Computed values

| Compound | Symmetry | System | Method | Remark | Result |
|---|---|---|---|---|---|
| triclinic V8GaC4 | P-1, no. 2 | neutral vacancy on the vanadium sublattice (v_V) (site 1 of 4), 26-atom supercell | r²SCAN+SOC | - | D(E) averaged from about 0.4 eV below to about 0.4 eV above E_F 0.678 states/eV per atom |
| Mg2LaZn2 | - | slab cut parallel to the (100) plane, around 9 Å in thickness, indices relative to the ordered structure's axes, outermost La exchanged for Y | HSE06 | - | computed energy band gap 0.00 eV |
| tetragonal ScHfPd6 | P4/mmm, no. 123 | Cd atom occupying a Pd lattice site (Cd_Pd) (next to 4 Hf and 8 Pd), 1/24 substitution | r²SCAN+rVV10 | doubtful | energy of substitution 0.78 eV |
| WMoC | P-3m1 | (10-10) surface, 10.5 Å film | v2-sregTM | - | E_vac − E_F 3.93 eV |
| rhombohedral NaLaTl2I6 | R3, no. 146 | Zn atom occupying a Na lattice site (Zn_Na), 1/4 substitution | r2SCAN | - | a 8.519 angstrom; length of lattice vector c 21.68 angstrom; mean dopant-site bond length (CN = 6) 3.285 angstrom; change in average atomic volume -0.796 % |
| monoclinic Fe2RuNi2Cu | C2, no. 5 | - | PET-OMat-S (machine-learned potential) | - | Voigt–Reuss–Hill shear modulus 74.42 GPa; modulus of elasticity (Hill average) 190.3 GPa; maximum zone-centre vibrational frequency of the computational cell 271.9 1/cm; alloy formation enthalpy from the C2 parent compounds Ru3Ni2Cu and Fe3Ni2Cu 13.11 meV atom⁻¹; Poisson's ratio ν_H in the Hill approximation 0.279; polycrystalline longitudinal sound velocity 5.100 km/s |
| Ag3Al | C2/c | (001) surface, 7.0 Å film | HSEsol | - | computed energy band gap 0.00 eV |
| orthorhombic HfPdSi2 (010) | Pmc21, no. 26 | 7.0 Å thick film | PBEsol | - | E_vac − E_F 3.40 eV |
| rhombohedral HfTeH2 (11-20) | R3m, no. 160 | 7.1 Å thick film | HSE06 | - | E_surf 0.58 J m-2 |
| PbSnO3 | R3c | - | HSE06 | - | B_0 130 GPa |
| Ni8Al | I4/mmm | (001) surface, 5.2 Å film | PBEsol+DMFT | - | largest long-lived d-shell local moment in the paramagnetic state 0.523 Bohr magnetons; largest instantaneous d-electron local moment 1.029 Bohr magnetons; ratio of the quasiparticle effective mass to the band mass 2.938 |
| monoclinic Ga6NAs4Sb | Cm, no. 8 | neutral vacancy on the As sublattice (V_As) (site 4 of 4), 36-atom supercell | HSE06 | - | D(E) averaged from about 0.4 eV below to about 0.4 eV above E_F 0.107 states/eV per atom |